HBr on the bare InP(110) surface, adsorbed as the whole molecule, 0.68 per square nanometre
functional: r2SCAN+rVV10
remark: at best metastable, as a reacted form is lower in r2SCAN+rVV10
shortest bond from adsorbate Br to surface In: 3.05 Å
largest change in Br-H bond length on adsorption: 0.011 Å

amorphous Al2O3 with 7.2 OH per nm², HfCl4 adsorbed, 1.11 nm² cell
functional: optB88-vdW//r2SCAN+rVV10
remark: not checked against measurements; includes a surface proton's move; one patch of a glass that a learned potential made; the slab has a lower form
molecular adsorption energy (negative if bound): -2.37 eV

gas-phase reaction MoO2 → MoO + O
functional: a collision-limit estimate on PBE0-D3(BJ) with Lindemann falloff
remark: not checked against measurements
log10 of an upper bound on the rate constant in s⁻¹ (300 °C, in 100 Pa of N2): -44.8

bare (110) face of RuAl, C atom (in C4H11NSi; bonded to 3 H and C; C-C 1.51 Å) of reacted SiH3(NEt2) (split into C4H11NSi (on Al and Ru) and 2 × H (on Ru)), adsorbed at a surface density of 1.00 × 10¹⁴ per cm²
functional: r2SCAN+rVV10
remark: other products may be lower
shortest bond length C-H: 1.09 Å
longest bond length C-H: 1.13 Å
height above the adsorbate-free surface's top heavy atom: 3.0 Å

amorphous multicomponent oxide with In, Ga and Zn cations in a mole ratio of 4:2:3, In atom (bonded to 6 O at 2.10 to 2.43 Å), sample 2, generated by quenching, no defect introduced
functional: HSE06 on r2SCAN geometries
remark: such values missed their lab check, which had only other elements; a learned potential made the glass; the sign means little, as η is near 1
quadrupole coupling C_Q of ¹¹⁵In: 270 MHz

L12 Al3Sc(111) / C11b WSi2(110) junction, stack given from the bottom upwards, 4:7 matched surface cells, coherency strain up to 2%, azimuthal misorientation 10° between successive crystals' close-packed rows
functional: PBEsol + SOC + Landauer transport
remark: the same calculation in r2SCAN missed its lab check on sharp joins of pure metals; an idealized interface; sensitive to the cell, as the crystal has few channels
specific resistance: 7.42 fΩ m²
mean electron reflection probability (incident from the lower Al3Sc): 84.7 %
mean electron reflection probability (incident from the upper WSi2): 38.2 %
Landauer conductance per area: 0.08279 ×10¹⁵ S/m²

cubic scandium trialuminide (Al$_3$Sc) (#221), Ag solute, Δμ$_i$ ≤ 0 and vacancy E$_f$ ≥ 0 as the only bounds on the rich limits, no limits from other compounds
functional: optB86b-vdW on r2SCAN geometries
remark: the same calculation in r2SCAN missed its lab check
equilibrium activation energy of diffusion by Al vacancies, from its most stable site (Al-rich): 2.56 eV
equilibrium activation energy of diffusion by Al vacancies, from its most stable site (Sc-rich): 1.92 eV

the aqueous equilibrium [MnCl(H2O)5]²⁺ + Cl⁻ ⇌ [MnCl2(H2O)4]⁺ + H2O
functional: ωB97M-V/SMD//B3LYP-D4 with 12 explicit outer waters
remark: this method missed its lab check; the method's mean absolute error on like measurements is 1.8 log units
log10 of the binding constant at 25 °C: -1.2
standard Gibbs energy of reaction at 25 °C: 6.9 kJ/mol

gaseous SnH2(NCMe)⁺, doublet, cation of: (acetonitrile)dihydridotin
functional: ωB97X-D3(BJ)
zero-point energy: 1.627 eV

gaseous ZrCl4(NHMe2)⁺, doublet, in loosely held pieces, cation of: tetrachloro(dimethylamine)zirconium
functional: ωB97X-D3(BJ)
Hirshfeld charge on the Zr atom: 0.66 e
least positive Hirshfeld charge on one Cl atom: -0.16 e
most positive Hirshfeld charge on one Cl atom: -0.10 e
Hirshfeld spin population on the Zr atom: 0.00
lowest Hirshfeld spin population on one Cl atom: 0.00
highest Hirshfeld spin population on one Cl atom: 0.01

Ge(100)-(2×1), with one OH and one H on each dimer, and every OH on the same side of the row, cell's unreacted Ge-H bonds (4, held in place) around the step O-H* + SiMe3(NMe2) → O-SiMe3* + HNMe2, 1.3 nm² cell
functional: PBEsol Born charges
remark: not checked against measurements; rough, from few k-points
summed infrared intensity of their stretches (before the step, field normal to the surface): 78 km/mol

gaseous Hf(SH)2, name: bis(sulfanyl)hafnium
functional: binary-encounter-Bethe (BEB) theory on Hartree-Fock orbitals with an ωB97M-V threshold
remark: not checked against measurements; Hartree-Fock's electronic state may differ from DFT's
total electron-impact ionization cross section at 50 eV: 13.1 Å²
total electron-impact ionization cross section at 70 eV: 13.1 Å²
total electron-impact ionization cross section at 100 eV: 12.1 Å²
total electron-impact ionization cross section at 200 eV: 9.02 Å²
total electron-impact ionization cross section at 500 eV: 5.06 Å²
total electron-impact ionization cross section at 1000 eV: 3.01 Å²

interstitial O in a heterostructure of monoclinic HfO$_2$(001) between TaN(001) electrodes, electrode side of interface 1, 3.4 Å from the interface, 7.5×10¹³ /cm²
functional: r²SCAN
remark: one site in one model; includes a wider rearrangement of the stack; only its sign was checked against measurements
shift of the electron barrier (positive if the effective work function rises): -0.01 eV

F loss from adsorbed MoNF$_2$ to give MoNF* and F* on β-Mo$_2$N(001) with Mo/N termination
functional: harmonic transition-state theory on RPBE//rev-vdW-DF2
log10 of the forward rate constant in s⁻¹ (200 °C): 7.8
log10 of the forward rate constant in s⁻¹ (300 °C): 8.8
log10 of the forward rate constant in s⁻¹ (400 °C): 9.5
log10 of the backward rate constant in s⁻¹ (300 °C, per site at unit coverages): 6.7

a-Ga-Zn-O (Ga:Zn = 2:1) containing an H_i defect, number of atoms: 168, sample index: 8, Fermi level: CBM, reference: ½H$_2$
functional: HSE06
remark: a learned potential made the glass; not checked against measurements
formation energy at the most stable site (charge +1): -0.21 eV
formation energy at the most stable site (charge -1, counting only the hydride at -1): -0.03 eV

SiMe3(OEt) adsorbed on bare RuO2(110), adsorbed as the whole molecule, 0.85 per square nanometre
functional: r2SCAN+rVV10
remark: this method missed its lab check; the slab's magnetism is unchecked; the slab's magnetism is probably much exaggerated
adsorption energy (negative if bound): -2.03 eV

regular B-N bond near the interface of h-BN on monolayer WSe2, 1.9 Å into the h-BN from interface 1, total charge 0, reaction: among the atoms of B-N + H2, a step that breaks H-H and forms B-H and N-H
functional: r2SCAN+rVV10
remark: one path at one site in one model; a more direct path may be much lower; may include a change elsewhere in the stack; not checked against measurements
energy of the transition state relative to the neutral site alone and H2 in the gas: 3.12 eV

tetragonal Hf$_{0.5}$Zr$_{0.5}$O$_2$ in P42/nmc with Y at 6.25% of the cation sites, compensating O vacancies at 1.56% and non-compensating O vacancies at 1.56% of the O sites, zero external stress, random alloy modelled by one Hf$_{15}$Zr$_{15}$Y$_2$O$_{62}$ SQS
functional: r2SCAN+rVV10
effective coordination number of O: 3.4
mean bond length of O: 2.157 Å

Zn atom dissolved interstitially in amorphous Al$_2$O$_3$, net charge 0, mean of per-cell minimum-energy sites
functional: r2SCAN+rVV10 on r2SCAN geometries
remark: not checked against measurements; a learned potential made the glass
solution energy (against bulk Zn): 1.74 eV
solution energy (against a free Zn atom): 0.05 eV

the gas-phase ion-pair formation e⁻ + Ni(O2CH)2 → Ni(O2CH)⁺ + O2CH⁻ + e⁻
functional: PBE0-D3(BJ)//ωB97X-D3(BJ)
remark: not checked against measurements; a ground state's spin is unsure
thermochemical threshold energy at 0 K: 8.98 eV

diamond cubic Si (Fd-3m), Se on Si's site next to interstitial Cl, charge +1
functional: r²SCAN
remark: such values missed their lab check; one k-point can split like atoms by about 0.3 eV; the frozen core may make Si's shifts 10 to 20% too large
initial-state Si 2p binding-energy shift from the perfect crystal (mean over 2 atoms 2.5 Å from the defect's centre): 0.96 eV
initial-state Si 2p binding-energy shift from the perfect crystal (one atom 2.7 Å from the defect's centre): 0.92 eV
initial-state Si 2p binding-energy shift from the perfect crystal (one atom 3.3 Å from the defect's centre): 0.59 eV
initial-state Si 2p binding-energy shift from the perfect crystal (mean over 2 atoms 3.7 Å from the defect's centre): 0.43 eV
initial-state Si 2p binding-energy shift from the perfect crystal (mean over 2 atoms 3.8 Å from the defect's centre): 0.43 eV
initial-state Si 2p binding-energy shift from the perfect crystal (mean over 2 atoms 3.9 Å from the defect's centre): 0.23 eV

perovskite (SrTiO$_3$)_4 containing 1 substitutional Hf at Ti positions, P1 phase, (111) thin film with -2% in-plane biaxial strain, axes a$_{pc}$ ≤ b$_{pc}$ ≤ c$_{pc}$
functional: PBEsol on r2SCAN+rVV10 geometries
remark: not checked against measurements; for one orientation of the dopants
mean Born effective charge of Sr along a: 2.49 e
mean Born effective charge of Sr along b: 2.52 e
mean Born effective charge of Sr along c: 2.59 e
mean Born effective charge of Hf along a: 6.43 e
mean Born effective charge of Hf along b: 6.38 e
mean Born effective charge of Hf along c: 6.54 e

Mo(110) (clean surface), tricarbonyl(trimethylenemethane)ruthenium adsorbed on a full inhibitor layer of butylphosphonic acid (bound by BuPO3H2 → PC4H10O3* + ½ H2; 5.9 per nm²), less one molecule per cell,, cell footprint 1.54 nm²
functional: r2SCAN+rVV10
remark: the reference layer relaxed to a lower form
shortest distance from the molecule's C to an inhibitor's H: 2.71 Å
height of the precursor's Ru above the undisturbed layer's top heavy atom: 3.0 Å
net Bader charge of the adsorbed molecule: -0.01 e

amorphous In-Ga-Zn oxide (In:Ga:Zn = 5:1:3), O atom (neighbours Ga at 1.83 Å (which has 4 O), Zn at 1.96 Å (4 O), Zn at 2.05 Å (4 O), In at 2.48 Å (6 O); 2.5 Å from the defect) at interstitial H (charge -1; as H on metal; nearest metals In at 1.8 Å, Zn at 1.9 Å, In at 2.3 Å, Ga at 2.5 Å and Zn at 3.4 Å)
functional: r²SCAN
remark: not checked against measurements; a learned potential made the glass; usually not the lowest form at this charge; without the cell's charged background, about 0.2 eV higher per unit of positive charge; with the core hole its sign may differ
initial-state O 1s binding-energy shift (relative to its element's mean in the defect-free film): -0.20 eV
initial-state O 1s binding-energy shift (relative to the same atom without the defect): -0.48 eV

amorphous In-Ga-Zn oxide (In:Ga:Zn = 1:1:4), Zn atom (bonded to 4 O at 1.90 to 2.04 Å) (the higher in coupling of 2 such), defect-free, quenched sample 1
functional: LAK on r2SCAN geometries
remark: such values missed their lab check; a learned potential made the glass
quadrupole coupling C_Q of ⁶⁷Zn: 20.2 MHz

Al diffusion along the Σ11 (113)[1$\bar{1}$0] symmetric tilt grain boundary in fcc Cu
functional: r²SCAN
remark: this method missed its lab check
activation energy including any defect formation (along [1-10]): 1.33 eV
activation energy including any defect formation (along [33-2]): 1.81 eV
activation energy in the easiest direction minus the bulk's: -0.55 eV
activation energy in the easiest direction minus the bulk's, plus the segregation energy: -0.64 eV

amorphous InGaZnO4, Ga atom (bonded to 4 O; 3.96 Å from the defect) at an O vacancy holding two H (charge 0; as two H on metals; the missing O was bonded to 2 Ga and 1 Zn; nearest metals Ga at 1.9 Å, Zn at 2.1 Å, Ga at 2.5 Å, Ga at 3.1 Å and Zn at 3.4 Å)
functional: HSE06 on r2SCAN geometries
remark: such values missed their lab check; a learned potential made the glass
quadrupole coupling C_Q of ⁷¹Ga: 16.6 MHz

appearance of F⁺ from gaseous C$_2$F$_3$Br under electron impact (co-products: CF$_2$CBr + 2 e⁻), parent molecule: bromotrifluoroethylene
functional: r2SCAN-D4//ωB97X-D3(BJ)
thermochemical threshold energy at 0 K: 22.40 eV

alpha-quartz silica (#154), Si vacancy, charge -3, spin 1/2, about C1 symmetry, nucleus: Si with 4 O at 1.61 to 1.62 Å, part of the defect, 3.88 Å from the atom with the most spin
functional: HSE06
remark: HSE06, which gave the structure, may spread the hole too far
net spin on the atom (in its Voronoi cell): 0.000 electrons

a single Rh adatom on bare GaAs(110)
functional: HSE06+D3(BJ)//r2SCAN+rVV10
remark: the same calculation in r2SCAN+rVV10 missed its lab check on metal adatoms; it lies within the top layers, so is no ordinary adatom
adsorption energy from the free atom (negative if bound): -4.177 eV

the aqueous equilibrium [CoF3(H2O)2]⁻ + F⁻ ⇌ [CoF4]²⁻ + 2 H2O
functional: PBE0-D3(BJ)/SMD//B3LYP-D4 with no outer waters
remark: the same calculation in ωB97M-V/SMD missed its lab check; the method's mean absolute error on like measurements is 8.8 log units
log10 of the binding constant at 25 °C: 11.3

a-Si$_3$N$_4$ with 4.3 NH$_2$/nm² and 4.3 NH/nm², reaction [C5H7O2]* + Mo(CO)6 → [C5H7O2]Mo(CO)5* + CO at a full inhibitor layer of acetylacetone (enol) (bound by Hacac + NH2* → C5H7O2* + NH3; 3.4 per nm²), less one molecule per cell,, cell footprint 1.16 nm²
functional: rev-vdW-DF2//r2SCAN+rVV10
remark: not checked against measurements; its edge-sharing tetrahedra may be unusually reactive; one patch of a glass that a learned potential made; the slab has a lower form
reaction energy (from the separated reactants to the adsorbed products): 0.01 eV
reaction energy (from the separated reactants to the separated products): 0.14 eV